Formula & Space group & Theory & Result \\
\hline
CaSb2F12 & C2 & HSE06 hybrid DFT & calculated electronic band gap of a single layer 7.48 eV \\
monoclinic Br$_4$ORbU & C2/m & r2SCAN+rVV10 & calculated electronic band gap of a single layer 1.56 eV; calculated lowest single-layer direct bandgap 1.56 eV; calculated monolayer band gap with spin-orbit coupling 1.27 eV \\
orthorhombic AcITe & Pmmn & r2SCAN+rVV10 & calculated electronic band gap of a single layer 2.72 eV; calculated monolayer band gap with spin-orbit coupling 2.51 eV \\
hexagonal AlSe & P$\bar{6}$m2 & HSE06 hybrid DFT & calculated electronic band gap of a single layer 2.68 eV \\
orthorhombic C$_6$H$_{14}$Ge$_3$N$_2$O$_6$ & P2$_1$2$_1$2 & HSE06 hybrid DFT & calculated electronic band gap of a single layer 4.93 eV \\
triclinic IrMn$_2$S$_6$ & P$\bar{1}$ & HSE06 hybrid DFT & calculated electronic band gap of a single layer 0.73 eV \\
Sb2O3 & C2/m & HSE06 hybrid DFT & calculated electronic band gap of a single layer 4.37 eV \\
monoclinic Br$_3$FMn$_2$ & C2/m & HSE06 hybrid DFT & calculated electronic band gap of a single layer 4.40 eV \\
trigonal Cl$_2$GeLaY & P3m1 & HSE06 hybrid DFT & calculated electronic band gap of a single layer 0.69 eV \\
rhombohedral ClOPaSe & R3m & HSE06 hybrid DFT & calculated electronic band gap of a single layer 2.18 eV \\
orthorhombic AuO$_4$Sb & Cmmm & r2SCAN+rVV10 & calculated electronic band gap of a single layer 1.30 eV; calculated lowest single-layer direct bandgap 1.52 eV; calculated monolayer band gap with spin-orbit coupling 1.37 eV \\
rhombohedral ClOPaS & R3m & HSE06 hybrid DFT & calculated electronic band gap of a single layer 2.83 eV \\